Relaxed structures from a DFT study of these cases:
- an N vacancy with added 2 F near the interface of Si3N4 on the polar faces of GaN
- an N vacancy near the interface of Si3N4 on the polar faces of GaN

They can include metastable forms and reference structures, such as a clean host or a free molecule. Learned potentials proposed many of the starting structures, and made any amorphous part.

A periodic cell (F2Ga75H21N145Si50, charge +1), relaxed in r2SCAN:
293
Lattice="11.4786 0 0 -0.4415 11.4701 0 -0.2932 -0.2245 23.9293" pbc="T T T"
H 7.251 10.303 0.019
N 10.158 1.231 0.442
N 0.029 6.632 0.548
N 9.182 4.407 0.686
N 1.686 0.433 0.836
N 6.992 1.968 0.791
N 3.837 2.714 0.842
N 0.759 3.568 0.84
N 6.132 4.983 0.767
N 2.166 8.858 0.832
N 10.538 9.637 0.784
N 4.303 11.09 0.781
N 3.056 5.778 0.861
N 8.304 7.358 0.928
N 5.265 8.08 0.893
N 7.418 10.405 1.009
Ga 8.734 2.502 1.253
Ga 9.232 10.973 1.319
Ga 6.531 0.277 1.446
Ga 0.404 1.679 1.36
Ga 5.692 3.172 1.409
Ga 10.948 4.876 1.424
Ga 4.75 6.264 1.414
Ga 1.784 7.031 1.366
Ga 10.133 7.844 1.354
Ga 0.841 10.185 1.387
Ga 3.371 0.901 1.456
Ga 2.583 4.088 1.466
Ga 7.845 5.564 1.463
Ga 3.917 9.338 1.492
Ga 6.998 8.616 1.56
N 0.356 1.745 3.335
N 8.796 2.51 3.268
N 10.968 4.837 3.343
N 10.106 7.852 3.315
N 9.221 10.942 3.297
N 6.534 0.202 3.398
N 3.475 0.951 3.404
N 5.656 3.264 3.368
N 2.571 4.005 3.408
N 7.877 5.555 3.383
N 4.816 6.32 3.384
N 1.693 7.093 3.351
N 3.91 9.368 3.411
N 0.815 10.127 3.361
N 7.003 8.617 3.464
Ga 1.683 0.455 3.984
Ga 10.091 1.242 3.988
Ga 7.014 2 3.96
Ga 3.904 2.737 4.024
Ga 0.804 3.512 3.995
Ga 9.211 4.271 3.983
Ga 6.103 5.033 4.018
Ga 3.025 5.81 3.98
Ga -0.051 6.608 4.017
Ga 8.352 7.341 4.02
Ga 2.123 8.866 4.017
Ga 10.531 9.652 3.976
Ga 7.456 10.433 4.003
Ga 5.229 8.087 4.055
Ga 4.346 11.162 4.052
N 7.011 1.994 5.932
N 9.219 4.281 5.937
N 3.025 5.81 5.946
N 10.528 9.655 5.94
N 1.69 0.464 5.957
N 10.093 1.231 5.952
N 3.909 2.748 5.975
N 0.811 3.515 5.952
N 6.119 5.037 5.96
N -0.063 6.591 5.968
N 8.346 7.353 5.966
N 5.227 8.101 5.99
N 2.132 8.88 5.967
N 7.454 10.424 5.955
N 4.346 11.166 5.996
Ga 6.562 0.217 6.599
Ga 3.45 0.972 6.614
Ga 0.379 1.735 6.617
Ga 8.765 2.498 6.587
Ga 5.678 3.249 6.592
Ga 2.582 4.026 6.59
Ga 10.985 4.794 6.585
Ga 7.886 5.558 6.559
Ga 4.789 6.303 6.592
Ga 1.719 7.09 6.587
Ga 10.108 7.887 6.602
Ga 7.001 8.639 6.569
Ga 3.896 9.38 6.603
Ga 0.813 10.159 6.609
Ga 9.213 10.923 6.605
N 8.764 2.509 8.543
N 5.676 3.247 8.549
N 2.586 4.018 8.548
N 11.004 4.8 8.545
N 7.887 5.575 8.503
N 4.797 6.289 8.542
N 1.729 7.091 8.537
N 6.988 8.647 8.516
N 3.89 9.368 8.545
N 6.551 0.208 8.562
N 3.451 0.974 8.571
N 0.387 1.73 8.591
N 10.117 7.917 8.571
N 0.825 10.157 8.585
N 9.208 10.927 8.568
Ga 9.216 4.308 9.119
Ga -0.035 6.603 9.125
Ga 8.319 7.373 9.085
Ga 5.224 8.088 9.122
Ga 10.085 1.238 9.21
Ga 7 1.987 9.195
Ga 3.907 2.754 9.21
Ga 0.845 3.511 9.222
Ga 6.137 5.024 9.158
Ga 3.026 5.793 9.186
Ga 2.139 8.866 9.21
Ga 7.442 10.415 9.203
Ga 4.324 11.152 9.173
Ga 1.713 0.454 9.267
Ga 10.549 9.724 9.259
N 8.331 7.419 11.016
N 10.062 1.257 11.147
N 9.226 4.366 11.051
N 6.173 4.999 11.128
N 3.022 5.78 11.132
N -0.038 6.653 11.084
N 5.216 8.04 11.057
N 4.277 11.103 11.11
N 1.715 0.431 11.249
N 7.006 1.976 11.168
N 3.91 2.757 11.168
N 0.843 3.525 11.217
N 2.148 8.829 11.18
N 7.418 10.409 11.167
N 10.556 9.777 11.315
Ga 10.095 7.949 11.516
Ga 10.995 4.862 11.623
Ga 6.473 0.174 11.74
Ga 8.784 2.587 11.713
Ga 7.911 5.655 11.672
Ga 4.806 6.246 11.706
Ga 6.943 8.62 11.686
Ga 3.933 9.297 11.736
Ga 0.351 1.712 11.838
Ga 5.677 3.221 11.775
Ga 1.736 7.045 11.814
Ga 3.484 0.966 11.865
Ga 2.611 4.033 11.914
Ga 0.926 10.111 11.963
Ga 9.084 11.046 11.987
F 9.004 8.837 13.326
H 3.649 1.097 13.443
H 0.235 1.555 13.385
N 8.368 6.004 13.547
N 6.042 -0.002 13.565
N 8.938 3.05 13.56
N 10.945 5.141 13.596
N 4.971 6.048 13.613
N 6.737 8.253 13.562
F 10.768 7.707 13.658
N 2.916 4.198 13.806
N 1.704 6.976 13.782
N 4.032 8.701 13.762
N 8.961 0.105 13.851
N 5.555 3.122 13.869
H 0.046 4.367 13.951
N 1.506 9.729 13.956
H 6.525 3.367 14.105
Si 9.235 4.66 14.085
Si 8.19 7.602 14.1
H 4.322 9.631 14.11
Si 5.36 7.564 14.227
Si 4.516 4.595 14.358
Si 0.184 6.577 14.383
H 0.441 2.605 14.491
Si 2.443 8.334 14.504
Si 5.604 1.329 14.598
Si 8.824 1.705 14.638
Si 6.98 11.22 14.575
H 9.83 10.491 15.121
N 0.55 3.323 15.217
Si 0.934 10.574 15.239
N 7.241 1.409 15.285
Si 2.172 3.846 15.29
N 1.52 0.766 15.525
N 9.225 4.401 15.744
N 10.675 10.648 15.677
N 8.515 7.948 15.776
N 4.648 0.442 15.922
N 10.06 1.832 15.906
N 3.369 2.708 15.871
N 5.689 7.637 15.927
N 6.595 10.192 15.897
N -0.324 6.736 16.029
N 4.691 4.811 16.087
Si 10.577 3.449 16.188
N 2.807 8.039 16.203
Si -0.093 0.87 16.296
Si 3.034 1.149 16.307
N 1.939 5.22 16.402
H 9.102 5.171 16.388
Si 7.031 8.618 16.422
Si 9.825 7.566 16.856
Si 4.384 7.922 16.945
N 1.267 10.011 16.885
Si 5.282 10.862 16.912
Si 4.536 3.328 17.001
H 6.423 2.059 17.063
Si 3.445 5.382 17.204
Si 0.507 5.69 17.215
Si -0.353 10.202 17.354
N 4.249 9.581 17.544
N 11.053 4.177 17.636
Si 2.51 9.164 17.611
N 5.698 2.352 17.727
H 6.806 6.032 17.813
N 2.574 1.343 17.94
N 10.292 8.904 17.912
N -0.155 0.323 17.991
N 9.39 6.432 18.049
N 4.059 6.678 18.115
N 7.095 8.76 18.135
N 6.859 0.114 18.17
N 3.483 3.994 18.205
H 2.088 0.589 18.4
H 8.736 2.114 18.633
N 0.602 6.728 18.606
Si 7.918 5.981 18.774
Si 7.37 10.353 18.874
Si 2.663 2.726 18.951
N 9.62 2.184 19.131
Si 10.043 3.863 19.078
Si 5.92 1.265 19.155
N 8.348 4.421 19.327
N 2.096 8.842 19.333
Si 10.351 0.677 19.439
Si 10.552 6.492 19.365
N 8.983 10.656 19.487
Si 10.097 9.276 19.641
Si 6.499 8.116 19.712
Si 4.274 6.262 19.84
N 4.976 -0.07 19.95
N 1.285 3.021 19.969
Si 1.599 7.26 19.963
N 3.804 2.294 20.131
N 10.912 4.965 20.082
N 5.423 4.89 20.168
N 7.498 6.85 20.227
N 2.559 5.853 20.286
N 9.889 7.752 20.302
N 4.893 7.915 20.269
N 6.64 9.744 20.308
N 6.399 2.466 20.371
Si 7.109 4.035 20.439
N 2.138 0.311 20.511
Si 1.115 4.645 20.626
N -0.035 9.884 20.568
Si 1.716 10.056 20.588
Si 3.774 0.732 20.802
Si 4.894 3.356 20.764
Si 4.779 9.731 20.802
N 10.986 0.925 21.136
Si 1.126 1.591 21.064
H -0.4 10.694 21.088
Si 8.687 7.356 21.468
H 0.148 8.228 21.527
N 0.695 7.369 21.57
N 3.135 9.87 21.673
Si 7.257 10.087 21.914
N 8.361 0.277 22.139
N 7.362 4.302 22.173
N 0.764 4.827 22.328
N 8.205 8.738 22.305
N 4.516 3.631 22.419
N 9.542 6.023 22.362
N 5.528 10.14 22.397
H 7.557 0.819 22.479
N 4.074 0.932 22.476
Si 9.796 1.253 22.511
N 1.672 2.298 22.541
N 10.117 3.028 22.517
H 5.49 6.116 22.562
Si -0.169 6.236 22.663
Si 8.965 4.391 22.842
Si 5.784 4.72 22.949
Si 4.051 10.822 22.964
Si 3.427 2.401 23.053
Si 0.376 3.348 23.051
H 1.931 8.631 23.739
H 10.176 9.396 23.692
H 7.959 7.283 23.846
H 5.01 7.909 23.803

A periodic cell (F2Ga75H21N145Si50, charge +1), relaxed in r2SCAN:
293
Lattice="11.4786 0 0 -0.4415 11.4701 0 -0.2932 -0.2245 23.9293" pbc="T T T"
H 7.254 10.294 0.024
N 10.159 1.231 0.444
N 0.029 6.63 0.549
N 9.181 4.405 0.689
N 1.689 0.431 0.842
N 6.994 1.966 0.797
N 3.838 2.714 0.845
N 0.759 3.567 0.841
N 6.131 4.982 0.769
N 2.17 8.856 0.831
N 10.541 9.635 0.783
N 4.303 11.092 0.785
N 3.058 5.776 0.865
N 8.305 7.355 0.931
N 5.266 8.079 0.896
N 7.42 10.402 1.013
Ga 8.739 2.498 1.25
Ga 10.135 7.841 1.349
Ga 9.235 10.971 1.314
Ga 6.531 0.272 1.443
Ga 0.405 1.677 1.355
Ga 5.693 3.171 1.407
Ga 10.948 4.876 1.421
Ga 4.753 6.262 1.413
Ga 1.785 7.029 1.362
Ga 0.844 10.181 1.383
Ga 3.375 0.901 1.456
Ga 2.583 4.086 1.465
Ga 7.846 5.561 1.462
Ga 3.919 9.338 1.491
Ga 7 8.613 1.56
N 0.362 1.736 3.335
N 8.803 2.501 3.271
N 10.973 4.83 3.342
N 10.111 7.845 3.314
N 9.226 10.933 3.296
N 6.539 0.193 3.399
N 3.481 0.944 3.407
N 5.662 3.257 3.369
N 2.578 3.999 3.408
N 7.881 5.547 3.384
N 4.822 6.314 3.385
N 1.7 7.088 3.351
N 3.916 9.362 3.412
N 0.821 10.119 3.361
N 7.008 8.609 3.466
Ga 1.689 0.446 3.98
Ga 10.098 1.232 3.985
Ga 7.018 1.991 3.954
Ga 3.909 2.73 4.022
Ga 0.811 3.504 3.989
Ga 9.217 4.263 3.978
Ga 6.108 5.026 4.016
Ga 3.032 5.804 3.976
Ga -0.044 6.6 4.01
Ga 8.358 7.332 4.015
Ga 2.129 8.86 4.016
Ga 10.537 9.645 3.971
Ga 7.462 10.425 4
Ga 5.234 8.08 4.053
Ga 4.352 11.154 4.053
N 7.018 1.979 5.93
N 0.824 3.5 5.947
N 9.228 4.267 5.935
N 3.036 5.799 5.945
N 10.539 9.642 5.939
N 1.702 0.449 5.958
N 10.105 1.212 5.953
N 3.918 2.735 5.975
N 6.127 5.027 5.962
N -0.052 6.579 5.962
N 8.355 7.34 5.964
N 5.235 8.09 5.991
N 2.142 8.871 5.971
N 7.464 10.41 5.956
N 4.357 11.153 6.002
Ga 6.573 0.202 6.598
Ga 3.459 0.96 6.614
Ga 0.392 1.72 6.609
Ga 8.775 2.48 6.572
Ga 5.688 3.237 6.586
Ga 2.593 4.015 6.585
Ga 10.999 4.78 6.569
Ga 7.896 5.545 6.554
Ga 4.798 6.294 6.593
Ga 1.73 7.08 6.582
Ga 10.119 7.872 6.59
Ga 7.009 8.624 6.564
Ga 3.906 9.367 6.609
Ga 0.822 10.146 6.611
Ga 9.222 10.903 6.604
N 8.777 2.478 8.528
N 5.69 3.23 8.545
N 2.603 4.006 8.546
N 11.026 4.78 8.527
N 7.902 5.557 8.503
N 4.809 6.282 8.546
N 1.743 7.081 8.531
N 7.001 8.625 8.514
N 6.568 0.183 8.57
N 3.463 0.96 8.574
N 0.405 1.709 8.585
N 10.133 7.894 8.56
N 3.906 9.352 8.555
N 0.831 10.141 8.596
N 9.218 10.892 8.578
Ga 9.24 4.279 9.084
Ga -0.019 6.582 9.107
Ga 8.338 7.36 9.075
Ga 5.245 8.076 9.141
Ga 10.105 1.211 9.182
Ga 7.012 1.97 9.184
Ga 3.921 2.742 9.209
Ga 0.864 3.49 9.211
Ga 6.144 5.01 9.151
Ga 3.036 5.783 9.184
Ga 2.15 8.852 9.214
Ga 7.449 10.379 9.21
Ga 4.335 11.138 9.17
Ga 1.729 0.436 9.277
Ga 10.561 9.684 9.259
N 9.265 4.31 11.005
N 8.365 7.396 11.007
N 10.089 1.208 11.123
N 6.181 4.992 11.12
N 3.029 5.776 11.129
N -0.016 6.622 11.059
N 5.256 8.04 11.082
N 4.294 11.095 11.11
N 7.021 1.954 11.16
N 3.93 2.751 11.169
N 0.866 3.492 11.207
N 2.157 8.826 11.179
N 7.431 10.354 11.199
N 1.74 0.41 11.266
N 10.559 9.715 11.372
Ga 10.115 7.872 11.542
Ga 11.026 4.833 11.599
Ga 7.951 5.605 11.6
Ga 6.49 0.15 11.725
Ga 8.81 2.543 11.665
Ga 4.814 6.245 11.707
Ga 3.944 9.29 11.728
Ga 0.371 1.69 11.845
Ga 5.699 3.218 11.781
Ga 1.741 7.041 11.808
Ga 7.004 8.537 11.765
Ga 3.512 0.964 11.858
Ga 2.625 4.027 11.914
Ga 9.12 10.995 11.888
Ga 0.949 10.098 12.02
H 3.799 1.134 13.449
H 0.233 1.508 13.382
N 8.505 5.849 13.388
N 9.052 2.938 13.503
N 6.098 0.002 13.555
N 10.998 5.158 13.561
N 4.896 6.112 13.615
F 10.468 7.79 13.631
N 6.864 8.074 13.618
N 4.017 8.755 13.741
N 2.912 4.222 13.797
N 1.567 7.084 13.754
N 9.025 0.005 13.937
N 5.565 3.162 13.863
H 0.179 4.467 13.956
Si 9.341 4.543 14.003
N 1.505 9.79 13.967
H 6.522 3.415 14.133
H 4.27 9.688 14.108
Si 5.328 7.63 14.222
Si 0.04 6.687 14.331
Si 4.502 4.64 14.36
H 0.474 2.59 14.494
Si 7.83 6.932 14.474
Si 2.403 8.38 14.508
H 9.314 10.983 14.506
Si 5.566 1.345 14.564
Si 6.959 11.234 14.63
Si 8.85 1.741 14.698
N 7.254 1.435 15.243
N 0.566 3.338 15.186
Si 2.178 3.867 15.288
Si 0.866 10.593 15.264
F 7.091 5.805 15.381
N 1.514 0.793 15.513
N 9.284 4.34 15.668
N 10.644 10.643 15.679
N 8.485 7.913 15.789
N 4.65 0.454 15.904
N 10.079 1.827 15.928
N 3.373 2.717 15.859
N 5.629 7.766 15.915
N 6.6 10.228 15.931
N -0.373 6.774 16.002
N 4.646 4.836 16.085
Si 10.629 3.436 16.187
N 2.788 8.066 16.192
Si -0.115 0.801 16.294
Si 3.013 1.16 16.295
H 9.035 5.081 16.306
N 1.922 5.244 16.389
Si 7.035 8.65 16.432
Si 9.788 7.585 16.87
N 1.257 10.024 16.903
Si 5.258 10.882 16.936
Si 4.519 3.35 16.997
Si 4.348 7.96 16.953
H 6.414 2.084 17.079
Si 3.416 5.402 17.207
Si 0.485 5.725 17.184
Si -0.393 10.197 17.305
N 11.055 4.197 17.627
Si 2.484 9.191 17.63
N 4.218 9.612 17.568
N 5.679 2.371 17.73
N 2.575 1.347 17.937
H 6.778 6.061 17.851
N 10.273 8.906 17.925
N -0.16 0.314 18.01
N 9.382 6.426 18.055
N 4.036 6.701 18.113
N 7.081 8.784 18.144
N 6.845 0.135 18.181
N 3.463 4.007 18.202
H 2.028 0.61 18.356
N 0.59 6.744 18.589
H 8.719 2.129 18.677
Si 7.91 5.992 18.784
Si 2.655 2.729 18.947
Si 7.362 10.372 18.887
N 9.625 2.198 19.134
Si 10.04 3.877 19.069
Si 5.899 1.283 19.166
N 8.338 4.427 19.329
N 2.085 8.848 19.348
Si 10.351 0.682 19.433
Si 10.545 6.505 19.361
N 8.971 10.668 19.504
Si 10.094 9.289 19.642
Si 6.494 8.127 19.716
Si 4.261 6.276 19.837
N 4.97 -0.062 19.961
N 1.281 3.024 19.972
Si 1.586 7.267 19.956
N 3.806 2.299 20.123
N 10.91 4.977 20.077
N 5.412 4.902 20.171
N 7.492 6.862 20.239
N 2.547 5.86 20.28
N 9.885 7.761 20.306
N 4.886 7.924 20.271
N 6.63 9.754 20.317
N 6.391 2.479 20.378
Si 7.102 4.045 20.441
N 2.131 0.317 20.516
Si 1.109 4.651 20.621
N -0.045 9.886 20.595
Si 1.703 10.063 20.599
Si 3.765 0.738 20.805
Si 4.884 3.369 20.765
Si 4.772 9.738 20.808
N 10.979 0.931 21.142
Si 1.119 1.595 21.065
H -0.41 10.698 21.111
Si 8.685 7.369 21.471
H 0.144 8.233 21.527
N 0.688 7.371 21.569
N 3.128 9.876 21.683
Si 7.252 10.094 21.919
N 8.355 0.285 22.147
N 7.356 4.308 22.177
N 0.76 4.83 22.327
N 8.2 8.746 22.317
N 4.508 3.639 22.422
N 9.538 6.028 22.367
N 5.523 10.144 22.407
H 7.553 0.826 22.494
N 4.07 0.939 22.479
Si 9.794 1.257 22.506
N 1.668 2.301 22.544
N 10.113 3.033 22.522
H 5.488 6.123 22.57
Si -0.173 6.239 22.657
Si 8.962 4.396 22.841
Si 5.78 4.725 22.95
Si 0.372 3.352 23.049
Si 4.045 10.826 22.965
Si 3.422 2.405 23.054
H 1.936 8.63 23.738
H 10.177 9.394 23.691
H 7.958 7.281 23.849
H 5.011 7.909 23.805

A periodic cell (F2Ga75H21N145Si50, net moment 1 μB), relaxed in r2SCAN:
293
Lattice="11.4786 0 0 -0.4415 11.4701 0 -0.2932 -0.2245 23.9293" pbc="T T T"
H 7.246 10.307 0.017
N 10.161 1.229 0.435
N 0.032 6.631 0.541
N 9.182 4.406 0.68
N 1.688 0.433 0.832
N 6.992 1.967 0.784
N 3.837 2.715 0.838
N 0.759 3.567 0.837
N 6.133 4.982 0.761
N 2.168 8.858 0.826
N 10.54 9.636 0.777
N 4.304 11.091 0.779
N 3.058 5.777 0.854
N 8.305 7.359 0.922
N 5.266 8.08 0.887
N 7.418 10.406 1.006
Ga 8.736 2.5 1.25
Ga 10.135 7.843 1.349
Ga 9.235 10.973 1.315
Ga 6.532 0.278 1.446
Ga 0.403 1.677 1.357
Ga 5.693 3.171 1.407
Ga 10.948 4.877 1.42
Ga 4.752 6.264 1.411
Ga 1.786 7.031 1.361
Ga 0.842 10.184 1.383
Ga 3.372 0.902 1.455
Ga 2.583 4.089 1.463
Ga 7.847 5.565 1.458
Ga 3.918 9.338 1.49
Ga 6.999 8.617 1.556
N 0.359 1.746 3.331
N 8.797 2.511 3.264
N 10.97 4.838 3.339
N 1.696 7.094 3.345
N 10.109 7.853 3.31
N 9.223 10.944 3.293
N 6.536 0.204 3.397
N 3.477 0.953 3.401
N 5.658 3.265 3.364
N 2.573 4.007 3.404
N 7.878 5.557 3.378
N 4.817 6.321 3.379
N 3.913 9.37 3.407
N 0.817 10.128 3.357
N 7.004 8.619 3.46
Ga 1.685 0.456 3.983
Ga 10.093 1.244 3.985
Ga 7.016 2.003 3.959
Ga 3.906 2.739 4.024
Ga 0.806 3.514 3.994
Ga 9.213 4.273 3.98
Ga 6.106 5.035 4.016
Ga 3.027 5.812 3.979
Ga -0.048 6.608 4.012
Ga 8.355 7.342 4.015
Ga 2.125 8.867 4.015
Ga 10.534 9.654 3.974
Ga 7.459 10.435 4.001
Ga 5.231 8.088 4.052
Ga 4.348 11.163 4.052
N 7.014 1.998 5.932
N 9.222 4.284 5.934
N 3.029 5.812 5.945
N 10.535 9.658 5.94
N 1.695 0.468 5.956
N 10.098 1.234 5.951
N 3.912 2.751 5.976
N 0.816 3.517 5.952
N 6.123 5.041 5.959
N -0.057 6.592 5.963
N 8.349 7.355 5.961
N 5.229 8.103 5.987
N 2.136 8.882 5.965
N 7.457 10.426 5.954
N 4.349 11.169 5.997
Ga 6.565 0.221 6.595
Ga 3.452 0.975 6.618
Ga 0.384 1.737 6.618
Ga 8.77 2.502 6.583
Ga 5.682 3.254 6.592
Ga 2.585 4.029 6.591
Ga 10.989 4.796 6.584
Ga 7.891 5.561 6.558
Ga 4.792 6.306 6.592
Ga 1.723 7.094 6.587
Ga 10.112 7.886 6.596
Ga 7.005 8.639 6.564
Ga 3.898 9.382 6.605
Ga 0.821 10.163 6.611
Ga 9.218 10.926 6.601
N 8.767 2.516 8.543
N 11.009 4.802 8.546
N 7.891 5.58 8.504
N 4.8 6.296 8.543
N 1.735 7.098 8.539
N 6.991 8.647 8.513
N 3.894 9.373 8.549
N 6.553 0.213 8.562
N 3.454 0.981 8.581
N 0.395 1.733 8.597
N 5.68 3.254 8.552
N 2.59 4.024 8.553
N 10.123 7.916 8.566
N 0.838 10.167 8.59
N 9.215 10.931 8.569
Ga 9.221 4.315 9.119
Ga -0.028 6.605 9.125
Ga 8.325 7.378 9.085
Ga 5.227 8.093 9.126
Ga 10.091 1.248 9.199
Ga 7.004 1.994 9.192
Ga 3.912 2.761 9.212
Ga 0.849 3.515 9.226
Ga 6.142 5.033 9.158
Ga 3.03 5.8 9.188
Ga 2.143 8.871 9.222
Ga 10.563 9.719 9.245
Ga 7.445 10.414 9.183
Ga 4.327 11.155 9.17
Ga 1.718 0.46 9.287
N 8.338 7.428 11.019
N 10.065 1.267 11.146
N 9.23 4.372 11.056
N 6.181 5.012 11.128
N 3.027 5.785 11.136
N -0.027 6.652 11.084
N 5.22 8.049 11.062
N 4.284 11.107 11.118
N 7.011 1.98 11.169
N 3.921 2.768 11.179
N 0.848 3.526 11.225
N 2.152 8.837 11.193
N 7.426 10.408 11.156
N 1.736 0.443 11.301
N 10.578 9.776 11.311
Ga 10.107 7.948 11.513
Ga 11.003 4.867 11.626
Ga 6.486 0.173 11.72
Ga 8.784 2.599 11.712
Ga 7.917 5.665 11.676
Ga 4.81 6.254 11.709
Ga 6.947 8.619 11.694
Ga 3.516 0.983 11.848
Ga 5.693 3.241 11.781
Ga 1.742 7.051 11.823
Ga 3.934 9.298 11.753
Ga 0.354 1.722 11.858
Ga 2.613 4.043 11.919
Ga 9.116 11.021 11.871
Ga 0.941 10.112 12.019
F 8.996 8.867 13.343
H 0.177 1.578 13.399
N 6.081 -0.033 13.543
H 3.927 1.19 13.501
N 8.907 3.062 13.567
N 10.939 5.146 13.597
N 8.367 6.019 13.552
N 4.964 6.059 13.616
N 6.734 8.258 13.569
F 10.752 7.706 13.653
N 5.56 3.15 13.846
N 2.92 4.194 13.809
N 1.697 6.984 13.79
N 4.026 8.704 13.778
N 8.982 0.091 13.938
H 0.039 4.373 13.967
N 1.506 9.739 13.988
H 6.525 3.366 14.114
Si 9.232 4.676 14.087
Si 8.192 7.619 14.108
H 4.313 9.631 14.131
Si 5.356 7.57 14.235
Si 4.522 4.599 14.354
Si 0.177 6.586 14.384
Si 5.461 1.301 14.511
H 0.441 2.597 14.503
Si 2.432 8.345 14.523
H 9.287 11.064 14.465
Si 6.926 11.236 14.634
Si 8.764 1.787 14.712
N 0.546 3.338 15.205
N 7.175 1.423 15.256
Si 2.174 3.838 15.29
Si 0.867 10.573 15.263
N 1.497 0.782 15.497
N 9.23 4.4 15.746
N 10.642 10.631 15.681
N 8.502 7.934 15.788
N 4.611 0.399 15.91
N 10.039 1.845 15.917
N 3.37 2.686 15.862
N 5.681 7.635 15.935
N 6.577 10.186 15.92
N -0.325 6.737 16.031
N 4.693 4.795 16.085
Si 10.59 3.449 16.193
N 2.802 8.032 16.217
Si -0.147 0.801 16.267
Si 2.994 1.128 16.299
N 1.944 5.212 16.404
H 9.101 5.167 16.394
Si 7.027 8.607 16.434
Si 9.828 7.58 16.861
N 1.278 10.027 16.912
Si 5.252 10.852 16.926
H 6.394 2.018 17.04
Si 4.53 3.306 16.99
Si 4.375 7.914 16.955
Si 3.451 5.367 17.205
Si 0.511 5.691 17.214
Si -0.377 10.204 17.307
N 11.057 4.178 17.64
Si 2.501 9.164 17.623
N 4.247 9.564 17.57
N 5.685 2.323 17.717
H 6.809 6.031 17.813
N 2.559 1.332 17.939
N 10.31 8.896 17.924
N -0.173 0.321 17.996
N 9.393 6.432 18.048
N 4.064 6.662 18.119
N 7.096 8.751 18.143
N 6.855 0.104 18.173
N 3.485 3.976 18.199
H 2.007 0.601 18.361
N 0.608 6.72 18.609
H 8.718 2.121 18.671
Si 7.923 5.982 18.773
Si 2.657 2.712 18.946
Si 7.372 10.345 18.878
N 9.616 2.186 19.145
Si 10.044 3.86 19.079
Si 5.917 1.256 19.154
N 8.347 4.42 19.323
N 2.099 8.831 19.348
Si 10.351 0.671 19.43
Si 10.554 6.494 19.363
N 8.98 10.648 19.498
Si 10.108 9.275 19.637
Si 6.498 8.11 19.718
Si 4.274 6.255 19.842
N 4.974 -0.075 19.953
N 1.281 3.015 19.968
Si 1.602 7.253 19.967
N 3.8 2.288 20.129
N 10.911 4.965 20.082
N 5.423 4.884 20.165
N 7.499 6.845 20.229
N 2.561 5.843 20.288
N 9.892 7.75 20.304
N 4.893 7.906 20.275
N 6.635 9.739 20.311
N 6.397 2.464 20.363
Si 7.107 4.033 20.434
N 2.135 0.305 20.515
Si 1.114 4.639 20.624
N -0.035 9.875 20.588
Si 1.713 10.051 20.592
Si 3.771 0.727 20.801
Si 4.892 3.35 20.759
Si 4.777 9.727 20.805
N 10.983 0.919 21.136
Si 1.122 1.585 21.062
H -0.4 10.688 21.104
Si 8.691 7.355 21.467
H 0.157 8.225 21.528
N 0.699 7.362 21.571
N 3.135 9.867 21.678
Si 7.257 10.083 21.913
N 8.359 0.273 22.14
N 7.362 4.297 22.168
N 0.764 4.822 22.326
N 8.202 8.733 22.306
N 4.516 3.627 22.414
N 9.542 6.019 22.36
N 5.527 10.137 22.4
H 7.559 0.811 22.498
N 4.075 0.931 22.474
Si 9.799 1.248 22.506
N 1.671 2.295 22.538
N 10.117 3.025 22.513
H 5.49 6.111 22.555
Si -0.168 6.233 22.66
Si 8.966 4.388 22.837
Si 5.785 4.716 22.945
Si 3.426 2.399 23.05
Si 0.374 3.344 23.048
Si 4.051 10.821 22.964
H 1.933 8.633 23.733
H 10.18 9.397 23.685
H 7.958 7.286 23.841
H 5.011 7.91 23.797
